DFT results

crystal; space group; case; theory; remark; result
CdCl2; R-3m; sheet, 1 layer; PBE+D3; -; ionization energy 8.02 eV
Na4PtO4; I4/m; -; DFT (PBEsol); -; average volume per atom 13.2 Å3/atom
ordered InTe0.25S0.25Se0.5; Cm; freestanding sheet, 1L; PBE+D3(BJ); -; harmonic average of the effective mass of holes over crystal directions 0.251 m_0
Al4P3As; R3m; (11-20) surface, 5.9 Å film; HSE06+D3(BJ); -; EA 4.93 eV
Mg3SSe2; I-4m2; point defect Sb_{Se}, doped with 10% antimony; DFT (r2SCAN); -; "lattice parameter a 4.141 Å; lattice parameter c 17.79 Å; average distance from the dopant site to its 4 nearest neighbors 2.772 Å; volumetric strain based on volume per atom 1.976 %"
NTiZr; Cmmm; (010) surface plane, 15.4-Å-thick slab; DFT (LDA); -; vacuum work function 2.88 eV
monoclinic indium germanate; -; (110) surface plane, 10.6-Å-thick slab; PET-OMat-S+D3(BJ) (machine-learned potential); -; surface energy γ 0.99 J m-2
C2NbSi; P3m1; point defect Zr_{Nb} (site 1 of 2), substitution level 1/8; DFT (PBEsol); -; substitution energy -0.30 eV
Cd3GeIn2O8; Cm; -; DFT (LDA); -; avg. distance from In to its 6 NNs 2.213 Å
ordered In0.8Al0.2As0.2P0.8; Cm; neutral point defect Li_{i}, 30-atom simulation cell, with respect to the elemental phases; DFT (PBEsol); -; formation enthalpy 0.03 eV
MoNbS8W2; P-6m2; point defect Sb_{W}, substitution level 1/6; PBE+D3(BJ); -; substitution energy 4.93 eV
SrAl4; I4/mmm; (100) surface, 6.7 Å film; DFT (PBE); doubtful; D(E) averaged from about 0.2 eV below to about 0.2 eV above EF 0.577 states/eV per atom
ordered Sn0.5Ge0.5Te; C2/m; -; DFT (PBEsol); -; "lattice parameter a 7.468 Å; cell parameter along the b axis 4.280 Å; lattice parameter c 7.500 Å; ρ_calc 6.580 g/cm3; mean NN distance 2.996 Å; conventional unit cell angle β 109.9 °"
NiPdTe4; C2/m; -; DFT (PBEsol); -; D(E) averaged from about 0.2 eV below to about 0.2 eV above EF 0.516 states/eV per atom
MgZnO2; Ama2; (100) surface, 8.2 Å film; rigid-ion Morse (force field); -; surface energy γ 1.34 J m-2
Zr; Cmcm; -; PW91; -; D(E) averaged from about 0.4 eV below to about 0.4 eV above EF 1.131 states/eV per atom